According to GGA-PBEsol, Al2ScYN4 [C2/m] (remark: doubtful) has a me* of 0.33 m_e. According to HSE, AuLaSO2 [P21] has a computed band gap of 2.30 eV. At the r²SCANh level, Ca6Se3O2 [C2/m] (+1% biaxial strain in the (001) plane) shows a computed minimum direct band gap of 1.154 eV, a strain energy of 1.716 meV atom⁻¹ and a mean biaxial stress (tension positive) of 1.194 GPa. According to PET-OMAD-S (machine-learned potential), RhAgKRbH6 [P3m1] has a minimum optical phonon frequency ω_min at the Γ point (imaginary modes negative) of 24.51 cm⁻¹.